Simulation summary

| Crystal | Case | Theory | Remark | Result |
|---|---|---|---|---|
| aqueous cleavage of the Ge-H bond of GeH3-H by OH⁻ with N(CH3)4⁺ | 3 further explicit waters, etchant at 1 mol/L, its parts already together, associative path | ωB97M-V/SMD//B3LYP-D4 | this method missed its lab check; a structure keeps a stray imaginary mode | electronic energy of TS3 (H transfer) relative to the separated reactants 69.5 kJ mol⁻¹ |
| Si-N cleavage reaction in silicon nitride wet etching by aqueous H2PO4⁻ (model cluster Si(NHSiH3)2(NH2)-NH2) | 3 further explicit waters, etchant at 1 mol/L, associative path | ωB97M-V/SMD//B3LYP-D4 | this method missed its lab check | electronic energy change from the separated reactants to transition state 3 (Si-N bond dissociation) -75.7 kJ mol⁻¹; electronic energy of the post-reactive complex measured from the reactants at infinite separation -118.9 kJ mol⁻¹ |